DFT results

optB88-vdW//rev-vdW-DF2 predicts that the reaction CH2CHCCH2* → CH2CCHCH* + H* on Ru(10-15) (remark: the same calculation in rev-vdW-DF2 missed its lab check) has an activation energy from the adsorbed reactant of 0.39 eV. rev-vdW-DF2 predicts that the reaction COOH* → CO* + OH* on Sc/Si-terminated ScSi(010) (axes c < a < b) (remark: this method missed its lab check; the program warned about an electronic state; the saddle is mainly another motion than the bond's breaking) has an activation energy from the adsorbed reactant of 0.33 eV. optB88-vdW//rev-vdW-DF2 gives the SiFI(a) → SiI(a) + F(a) step on the C49-TiSi<sub>2</sub>(021) slab terminated by Si (bulk cell with a < c < b) (remark: the same calculation in rev-vdW-DF2 missed its lab check) an activation energy from the adsorbed reactant of 0.81 eV. RPBE//rev-vdW-DF2 predicts that AlH(CH<sub>3</sub>)F* → AlHF* + CH<sub>3</sub>* on Al/Ir-terminated IrAl(110) (remark: a bond is so stretched that an adsorbate may be little more than its pieces) has an activation energy from the adsorbed reactant of 1.08 eV. rev-vdW-DF2 predicts that the elementary step CHNH<sub>2</sub>* → CHNH* + H* at the Al/Ni-terminated (110) surface of NiAl (remark: this method missed its lab check) has an activation energy from the adsorbed reactant of 1.01 eV. RPBE//rev-vdW-DF2 gives the reaction Ir(CH<sub>2</sub>CHCH)(CO)<sub>3</sub>* → Ir(CO)<sub>3</sub>* + CH<sub>2</sub>CHCH* on Si-terminated IrSi(011) (axes b < a < c) (remark: a lower path, on which other bonds change too, may exist) an activation energy from the adsorbed reactant of 0.92 eV. optB88-vdW//rev-vdW-DF2 gives the reaction cyclo[CH(SiCl)CHCHCHCH]* → cyclo[CH(Si)CHCHCHCH]* + Cl* on Si-terminated TiSi(210) (axes b < c < a) (remark: the same calculation in rev-vdW-DF2 missed its lab check) an activation energy from the adsorbed reactant of 0.27 eV. RPBE//rev-vdW-DF2 predicts that H–O bond cleavage in adsorbed OH, leaving H* and O*, on tetragonal MoSi<sub>2</sub>(112) with Si termination (remark: the surface itself rearranges) has an activation energy from the adsorbed reactant of 1.73 eV. r2SCAN+rVV10//rev-vdW-DF2 predicts that the reaction CHCCH* → CHC* + CH* on Si-terminated TaSi2(10-12) (remark: the same calculation in rev-vdW-DF2 missed its lab check; the surface itself rearranges) has an activation energy from the adsorbed reactant of 1.20 eV. optB88-vdW//rev-vdW-DF2 gives the surface reaction Cu(CH<sub>3</sub>CH(CH<sub>2</sub>)NC(CH<sub>3</sub>)NCH(CH<sub>3</sub>)CH<sub>3</sub>)(ads) → Cu(ads) + CH<sub>3</sub>CH(CH<sub>2</sub>)NC(CH<sub>3</sub>)NCH(CH<sub>3</sub>)CH<sub>3</sub>(ads) on θ-CuAl<sub>2</sub>(001), Al-terminated (remark: the same calculation in rev-vdW-DF2 missed its lab check; the saddle has no imaginary mode on a rigid slab; the surface itself rearranges) an activation energy from the adsorbed reactant of 0.60 eV. RPBE//rev-vdW-DF2 predicts that the elementary step HCOOH* + * → COOH* + H* on Co(0001) (remark: the barrier may be far too high, as the path may not begin at the reactant's lowest pose) has an activation energy from the adsorbed reactant of 0.71 eV and an apparent activation energy relative to the gas-phase reactant of 0.67 eV. r2SCAN+rVV10//rev-vdW-DF2 predicts that the elementary step SiH<sub>2</sub>I<sub>2</sub>* + * → SiH<sub>2</sub>I* + I* on Cu(111) (remark: the same calculation in rev-vdW-DF2 missed its lab check; an adsorbate has partly split; it probably has a faster way to split) has an activation energy from the adsorbed reactant of 0.04 eV. rev-vdW-DF2 gives SiH<sub>3</sub>SiH* → SiH<sub>3</sub>* + SiH* on Co/Si-terminated CoSi(100) (remark: this method missed its lab check) an activation energy from the adsorbed reactant of 0.37 eV. rev-vdW-DF2 predicts that N(CH<sub>3</sub>)<sub>3</sub> transfer from adsorbed Al(N(CH<sub>3</sub>)<sub>3</sub>) to the Ni(111) surface leaving a bare Al adatom (remark: this method missed its lab check) has an activation energy from the adsorbed reactant of 0.96 eV. r2SCAN+rVV10//rev-vdW-DF2 predicts that loss of one F atom from adsorbed AlHF<sub>2</sub> to the surface, forming AlHF* and F*, on Al-terminated Al<sub>3</sub>Ti(110) (remark: the same calculation in rev-vdW-DF2 missed its lab check) has an activation energy from the adsorbed reactant of 0.71 eV and an apparent activation energy relative to the gas-phase reactant of -1.43 eV. r2SCAN+rVV10//rev-vdW-DF2 predicts that the elementary step RhCl(CO)<sub>2</sub>* → RhCl(CO)* + CO* on Rh(111) at an Si precoverage of 9.9 nm⁻² (1.01 nm² surface supercell) (remark: the same calculation in rev-vdW-DF2 missed its lab check on clean surfaces' barriers; a pose with a barely broken bond is lower; an adsorbed state may be short-lived; it may split as it lands; the slab's lower magnetic state isn't used) has an activation energy from the adsorbed reactant of 0.52 eV.